1. aqueous Si-H hydrolysis of the SiGe model cluster SiH₂(GeH₃)-H by H2O, 3 additional explicit water molecules, pure water, direct pathway without an adduct: LC-ωPBE-D3(BJ)/SMD//B3LYP-D4 (remark: this method missed its lab check; the change with temperature is unreliable) base-10 logarithm of the per-bond Eyring rate (s⁻¹) in neat water at 80 °C -7.4, base-10 logarithm of the per-bond Eyring rate (s⁻¹) in neat water at 160 °C -5.2
2. wet-etch reaction in which aqueous HF cleaves the P-O bond of PO(OH)₂-OPO(OH)₂ (a molecular model of phosphosilicate glass), explicit solvation by 3 further H2O, 1 mol dm⁻³ etchant, by an associative mechanism: LC-ωPBE-D3(BJ)/SMD//B3LYP-D4 (remark: this method missed its lab check; the change with temperature is unreliable) log10 of the reaction rate per bond in 1/s from the Eyring equation at 80 °C with 1 M etchant 0.3
3. breaking of the Si-O bond in a cluster model of SiO₂, Si(OH)₃-OSi(OH)₃, on reaction with HF₂⁻ in the aqueous phase, no further explicit waters, etchant at 1 mol/L, associative path: ωB97M-V/C-PCM//B3LYP-D4 (remark: this method missed its lab check; the change with temperature is unreliable; with so few waters the separated reactants lie too high, so the etchant seems too reactive) log10 of the reaction rate per bond in 1/s from the Eyring equation at 80 °C with 1 M etchant 6.4
4. aqueous cleavage of the Si-O bond of Si(OH)3-OSiH3 (a cluster model of SiO2) by water (helped by acetic acid), explicit solvation by 3 further H2O, 1 mol dm⁻³ etchant, by an associative mechanism: PBE0-D3(BJ)/SMD//B3LYP-D4 (remark: this method missed its lab check; the change with temperature is unreliable) log10 of the reaction rate per bond in 1/s from the Eyring equation at 80 °C with 1 M etchant -0.1
5. Si-N hydrolysis reaction, assisted by H₂PO₄⁻, in aqueous etching of silicon nitride (modeled as a Si(NHSiH₃)₃-NH₂ cluster), explicit solvation by 3 further H2O, 1 mol dm⁻³ etchant, by an associative mechanism: PBE0-D3(BJ)/SMD//B3LYP-D4 (remark: this method missed its lab check; the change with temperature is unreliable; ωB97M-V's Si-N barriers are far below those from measured etch rates) log10 of the reaction rate per bond in 1/s from the Eyring equation at 80 °C with 1 M etchant 5.3, log10 of the reaction rate per bond in 1/s from the Eyring equation at 160 °C with 1 M etchant 4.8
6. aqueous cleavage of the Hf-O bond of Hf(OH)3-OAl(OH)2(H2O) (a cluster model of doped or mixed HfO2) by H3PO4, 3 additional explicit water molecules, 1 M etchant, pathway in which the metal first binds the incoming group: PBE0-D3(BJ)/SMD//B3LYP-D4 (remark: this method missed its lab check; the change with temperature is unreliable; the metal has fewer neighbors than in many solids, so may react far more easily than its film; the metal may hold too few waters; ωB97M-V's barriers on metals are below measured ones; forms with a further bridge, which can be much lower, were left out) log10 of the reaction rate per bond in 1/s from the Eyring equation at 80 °C with 1 M etchant 5.0, log10 of the reaction rate per bond in 1/s from the Eyring equation at 160 °C with 1 M etchant 6.4
7. Si–N bond-breaking reaction between OH⁻ and a cluster mimicking silicon nitride (Si(NH₂)₃-N(SiH₃)₂) under aqueous conditions, explicit solvation by 3 further H2O, 1 mol dm⁻³ etchant, by an associative mechanism: ωB97M-V/C-PCM//B3LYP-D4 (remark: this method missed its lab check; the change with temperature is unreliable; ωB97M-V's Si-N barriers are far below those from measured etch rates) log10 of the reaction rate per bond in 1/s from the Eyring equation at 80 °C with 1 M etchant 1.7
8. Si–O bond cleavage in Si(OH)₃-OAs(OH)₂ (a cluster model of As-doped oxide) by aqueous HF, explicit solvation by 3 further H2O, 1 mol dm⁻³ etchant, by an associative mechanism: r2SCAN-D4/SMD//B3LYP-D4 (remark: this method missed its lab check; the change with temperature is unreliable) log10 of the reaction rate per bond in 1/s from the Eyring equation at 80 °C with 1 M etchant 5.3
9. the aqueous cleavage of the Ga-N bond of [Ga(OH)3-NH2]⁻ (a cluster model of GaN in an alkali) by H2O2 (keeping its O-O bond), 3 further explicit waters, etchant at 1 mol/L, a path on which the metal first binds the new group: ωB97M-V/C-PCM//B3LYP-D4 (remark: this method missed its lab check; the change with temperature is unreliable; the metal has fewer neighbors than in many solids, so may react far more easily than its film; the metal may hold too few waters; ωB97M-V's barriers on metals are below measured ones) log10 of the reaction rate per bond in 1/s from the Eyring equation at 80 °C with 1 M etchant 7.6
10. the aqueous cleavage of the Si-O bond of Si(OSiH3)2F-OSiH3 (a cluster model of SiO2) by HO2⁻ (keeping its O-O bond), 3 further explicit waters, etchant at 1 mol/L, associative path: ωB97M-V/C-PCM//B3LYP-D4 (remark: this method missed its lab check; the change with temperature is unreliable) log10 of the reaction rate per bond in 1/s from the Eyring equation at 80 °C with 1 M etchant 2.1
11. Si–H bond-breaking reaction of Si(SiH₃)(SnH₃)(OH)–H, a cluster model for SiGeSn, with HF₂⁻(aq), microsolvated by 3 additional H2O, c(etchant) = 1 mol/L, direct path without an adduct: LC-ωPBE-D3(BJ)/SMD//B3LYP-D4 (remark: this method missed its lab check; the change with temperature is unreliable; a lower path may exist) log10 of the reaction rate per bond in 1/s from the Eyring equation at 80 °C with 1 M etchant -7.5
12. HF-induced splitting of GeCl₃-OGeH₃ (GeO₂ model cluster) at its Ge–O bond with H₃O⁺ as co-reactant under aqueous conditions, associative mechanism, 3 additional explicit waters, preformed etchant complex at 1 mol/L: LC-ωPBE-D3(BJ)/SMD//B3LYP-D4 (remark: this method missed its lab check; the change with temperature is unreliable) log₁₀(k_TST/s⁻¹) per bond (80 °C, [preassociated etchant] = 1 M) 3.2